Calculated properties

At the transition-state theory on RPBE level, a sulfur adatom on cobalt (0001) (remark: the same calculation in r2SCAN+rVV10 missed its lab check on barriers) shows a rate constant k$_{hop}$(25 °C) per path, easiest direction of 1.5e+09 s⁻¹, a rate constant k$_{hop}$(100 °C) per path, easiest direction of 7.6e+09 s⁻¹, a rate constant k$_{hop}$(250 °C) per path, easiest direction of 4.7e+10 s⁻¹ and a rate constant k$_{hop}$(400 °C) per path, easiest direction of 1.3e+11 s⁻¹.
According to transition-state theory on r²SCAN+rVV10, an isolated Cu adatom on Cu(111) (remark: this method missed its lab check on barriers; only a scale, as the barrier is under 3 kT) has a rate constant k$_{hop}$(25 °C) per path, easiest direction of 2.1e+11 s⁻¹, a rate constant k$_{hop}$(100 °C) per path, easiest direction of 3.3e+11 s⁻¹, a rate constant k$_{hop}$(250 °C) per path, easiest direction of 5.5e+11 s⁻¹ and a rate constant k$_{hop}$(400 °C) per path, easiest direction of 7.3e+11 s⁻¹.
According to transition-state theory on RPBE with PBEsol's prefactor, a copper adatom on rhodium (111) (remark: the same calculation in r2SCAN+rVV10 missed its lab check on barriers) has a rate constant k$_{hop}$(25 °C) per path, easiest direction of 3.9e+10 s⁻¹ and a rate constant k$_{hop}$(100 °C) per path, easiest direction of 8.6e+10 s⁻¹.
According to transition-state theory on RPBE with r²SCAN+rVV10's prefactor, one Ru atom adsorbed on two Ta monolayers grown pseudomorphically on Mo(110) (remark: not checked against measurements; the added element's arrangement is assumed) has a rate constant k$_{hop}$(25 °C) per path, easiest direction of 94 s⁻¹, a rate constant k$_{hop}$(100 °C) per path, easiest direction of 11000 s⁻¹, a rate constant k$_{hop}$(250 °C) per path, easiest direction of 2.5e+06 s⁻¹ and a rate constant k$_{hop}$(400 °C) per path, easiest direction of 5e+07 s⁻¹.
At the transition-state theory on RPBE with PBEsol's prefactor level, a single Si adatom on Ti(0001) (remark: the same calculation in r2SCAN+rVV10 missed its lab check on barriers) shows a rate constant k$_{hop}$(25 °C) per path, easiest direction of 9.9e+10 s⁻¹ and a rate constant k$_{hop}$(100 °C) per path, easiest direction of 2.3e+11 s⁻¹.
At the transition-state theory on RPBE with r²SCAN+rVV10's prefactor level, a single Ru adatom on Mo(1 ML, pseudomorphic)/W(110) (remark: not checked against measurements; the added element's arrangement is assumed) shows a rate constant k$_{hop}$(25 °C) per path, easiest direction of 4.2 s⁻¹, a rate constant k$_{hop}$(100 °C) per path, easiest direction of 920 s⁻¹, a rate constant k$_{hop}$(250 °C) per path, easiest direction of 430000 s⁻¹ and a rate constant k$_{hop}$(400 °C) per path, easiest direction of 1.3e+07 s⁻¹.
According to transition-state theory on PBEsol with r²SCAN+rVV10's prefactor, a cobalt adatom on aluminum (111) (remark: the same calculation in r2SCAN+rVV10 missed its lab check on barriers; functionals disagree on its spin) has a rate constant k$_{hop}$(25 °C) per path, easiest direction of 1.2e+09 s⁻¹, a rate constant k$_{hop}$(100 °C) per path, easiest direction of 5.9e+09 s⁻¹, a rate constant k$_{hop}$(250 °C) per path, easiest direction of 3.7e+10 s⁻¹ and a rate constant k$_{hop}$(400 °C) per path, easiest direction of 1e+11 s⁻¹.
According to transition-state theory on rev-vdW-DF2 with r²SCAN+rVV10's prefactor, a single Pd adatom on bare TiN(100) (remark: the same calculation in r2SCAN+rVV10 missed its lab check on barriers; the program warned about an electronic state) has a rate constant k$_{hop}$(25 °C) per path, easiest direction of 8e+07 s⁻¹, a rate constant k$_{hop}$(100 °C) per path, easiest direction of 4.7e+08 s⁻¹, a rate constant k$_{hop}$(250 °C) per path, easiest direction of 3.6e+09 s⁻¹ and a rate constant k$_{hop}$(400 °C) per path, easiest direction of 1.1e+10 s⁻¹.